First-principles data

Task: estimate the r2SCAN+rVV10 result for a tetragonal Hf₃Si(101) slab (space group P4₂/n).
Answer: vacuum work function 3.79 eV

Q: What does r²SCAN give for tetragonal DyFeSi (space group P4/nmm)?
A: The formation enthalpy is -0.55 eV per atom.

Task: estimate the r²SCAN result for a χ-WCo₃(101̄0) slab.
Answer: vacuum work function 4.73 eV

Q: What does the study of adsorption in HSE06+D4 (starting from r2SCAN's structures) give for an orthorhombic Zr₃PtC(011) slab (space group Cmcm)?
A: The ΔE_ads(CO) at the HSE06-D4 level is -3.12 eV.